Calculated properties

We ran vdW-DF2 on atomic F adsorbed on TiN(111), with a full layer of F in the places of the next N (surface coverage 1.08 /nm²) (remark: an idealized termination; a bond of the surface opens) and found that its shortest F-Ti bond length between adsorbate and surface is 2.06 Å.
We ran optB88-vdW on SiF2 adsorbed on bare C54-TiSi2(001) (coverage 0.64 per nm², intact) (remark: the thin slab distorts; the surface is metastable, as it has a lower form; a bond of the surface opens) and found that its shortest F-Ti bond length between adsorbate and surface is 2.16 Å.